DFT results

tetragonal WZrO₅ (space group I4mm, #107) was studied in r²SCAN, where its calculated band gap equals 1.82 eV.